Calculated properties

- AlN (aluminium nitride), Mo replacing Al, charge +1, spin 1, about C3v symmetry, nucleus: Al with 4 N at 1.89 to 1.91 Å, 3.22 Å from the atom with the most spin, mean of 3 alike: HSE ²⁷Al quadrupolar coupling constant 1.92 MHz, asymmetry parameter η 0.73, local spin population from Voronoi analysis 0.010 electrons, s-projected spin magnetization within the atom's PAW sphere 0.002 electrons, local p-channel spin population (PAW-sphere projection) 0.004 electrons, d-projected spin magnetization within the atom's PAW sphere 0.001 electrons
- monoclinic zirconium oxide, Ga–Ta defect pair (Ga_Zr–Ta_Zr), charge -1, spin 1/2, about C1 symmetry, nucleus: Zr with 7 O at 2.06 to 2.33 Å, 3.27 Å from the atom with the most spin: PBEsol on HSE06 geometries (remark: hardly checked against measurements for such a metal; the isotropic part lacks core polarization) anisotropic component (A∥ − A_iso)/2 of the ⁹¹Zr hyperfine tensor 2.99 MHz
- NbAl3 (I4/mmm): PBEsol on r²SCAN geometries formation energy -0.42 eV per atom
- N(CH3)2 elimination from Mo((CH3)3CN)2(N(CH3)2)2* to Mo((CH3)3CN)2(N(CH3)2)* + N(CH3)2* on Mo(321) with a CH3 precoverage of 5.4 per nm², surface cell area 1.67 nm²: RPBE//rev-vdW-DF2 (remark: the layer rearranges into a higher form than its reference, and a lower one may exist; an adsorbed state may be short-lived; the barrier may be far too high, as the path may not begin at the reactant's lowest pose; the saddle has no imaginary mode on a rigid slab; the search may have missed a lower arrangement of the layer; the reactant is unbound in this method, so this means little) transition-state energy relative to the adsorbed reactant 1.21 eV
- 8-formula-unit BaZrO3 perovskite supercell with 1 Al substituted for Zr and 1 F for O, most favorable arrangement found, cell and ions relaxed, space group P4, pseudo-cubic axes with a ≤ b ≤ c, monodomain fixed-strain response at 0 K: r²SCAN+rVV10 with PBEsol's Born charges and ε∞ (remark: this method missed its lab check; its symmetry isn't settled) average static dielectric constant 40.9, εs along a 39.2, static permittivity εb 39.2, static k value in the c direction 44.3
- HfO2 (Pca21), Al on Hf's site next to N on O's site, charge +1, spin 1/2, on the O site with 3 Hf at a mean 2.10 Å, about C1 symmetry, nucleus: Al with 4 O at 1.81 to 2.02 Å and 1 N at 1.93 Å, part of the defect, 1.93 Å from the atom with the most spin: DD-PBE0 on HSE06 geometries (remark: the electron may be partly the host's own) ²⁷Al quadrupolar coupling constant -10.3 MHz, local spin population from Voronoi analysis -0.004 electrons
- OH-terminated bixbyite Y2O3(111) with a bridging OH density of 3.1 nm⁻², C atom (in C2H5Zn; bonded to 2 H, C and Zn) of the adsorbed product of the step O-H* + ZnEt2 → O-ZnEt* + C2H6, θ = 0.52 nm⁻²: HSE06 ΔSCF on r²SCAN+rVV10 geometries (remark: its lab check passed, but had no case like this; the product may have lower forms) C 1s binding energy (referenced to the vacuum level of the adsorbate-free surface, calibrated to one measured line) 288.04 eV
- the gas-phase protolysis Pt(CH3)(NH2)(cod) + NH3 → Pt(NH2)2(cod) + CH4, cod: 1,5-cyclooctadiene: ωB97X-D3(BJ) new Pt–N bond length in the first product 1.98 Å, MBO(Pt–N) for the new bond in the first product 0.86, first product's Hirshfeld charge on platinum 0.46 e, distance between the newly bonded H and C atoms in the second product 1.10 Å, H–C Mayer bond order in the second product (new bond) 1.00
- adsorbed CH3CH(CH3)NCCH3 → adsorbed CH3C(CH3)NCCH3 + adsorbed H on θ-CuAl2(101) with Al/Cu termination: optB88-vdW//rev-vdW-DF2 (remark: not checked against measurements) reaction energy with each species adsorbed separately 0.79 eV
- fluorinated bixbyite In2O3(111), with 3.4 F per nm², reaction In(NH2)* + 2 F* → In vacancy + InF2(NH2)(g) at a top In atom (originally bonded to 3 O and 3 F), 1.78 nm² cell: RPBE//r²SCAN+rVV10 (remark: not checked against measurements) energy cost of releasing the etch product from the surface into the gas phase 3.59 eV
- Si2H6 adsorbed on F-precovered Rh(111) with 11.9 F atoms per nm², surface cell area 1.01 nm²: RPBE//rev-vdW-DF2 (remark: the same calculation in rev-vdW-DF2 missed its lab check on clean surfaces; an adsorbed state may be short-lived; it may split as it lands) ΔE_ads (negative for stable adsorption) 0.47 eV
- Pca2₁ HfO2 with 12.5% Eu on cation sites, compensated by vacancies on 3.12% of O sites, stress-free cell, one SQS of composition Hf28Eu4O62, uniform +P to -P reversal, polar ↔ spacer layers: r²SCAN+rVV10 mean anion displacement relative to the cations 0.478 Å, path-averaged dynamical charge of the anion -1.96 e